First-principles data

crystal, system, theory, remark, ⁷¹Ga C_Q [MHz], asymmetry parameter η of the electric field gradient tensor
a-InGaZnO4 (cooling rate 3 K/ps), "Ga atom (bonded to 4 O at 1.81 to 1.95 Å), defect-free, quenched sample 3", DFT (r2SCAN), such values missed their lab check; a learned potential made the glass, 17.1, 0.72